First-principles data

We ran PBEsol+DMFT on rhombohedral ordered Ta₁.₅Nb₁.₅Pt (space group R32, no. 155) and found that its calculated band gap Eg is 0.00 eV. When neutral antisite Ba on the Sr sublattice in rhombohedral BaSrPtZn (space group R3m, no. 160) (28-site supercell) is calculated with DFT-HSE06, the DOS near EF (about ±0.4 eV) is 0.601 states/eV per atom. We ran optB86b-vdW on substitutional Cd on the Al site in tetragonal CrCuAl (space group P4/nmm, no. 129) (sublattice concentration 1/8) (remark: doubtful: it includes the strain energy of another functional's geometry) and found that its energy of substitution is 1.51 eV. When tetragonal Pt₂PdCu₃ (110) (space group P4/mmm, no. 123) (7.7 Å slab) is calculated with r2SCAN+SOC, the electron work function is 5.17 eV. When substitutional Pb on the Mg site in orthorhombic MgSc₃Au₂ (space group Pmc2₁, no. 26) (sublattice concentration 1/4) is calculated with DFT (LDA), the DOS near EF (about ±0.4 eV) is 0.735 states/eV per atom. When a neutral Pd vacancy in Ti4PdS8 (space group F-43m) (52-atom cell, from the pure elements) is calculated with PET-MAD-S 1.6 (machine-learned potential), the defect formation enthalpy ΔHf is 0.14 eV. When trigonal KLi₂LuSb₂ (112̄0) (space group P3̄m1, no. 164) (11.5 Å slab) is calculated with DFT-r2SCAN, the CBM depth below vacuum is 2.67 eV. When substitutional Hf on the Nb site in cubic Sr₃Nb₄O₁₂ (space group Im3̄, no. 204) (sublattice concentration 1/8) is calculated with vdW-DF2, the energy of substitution is -2.39 eV.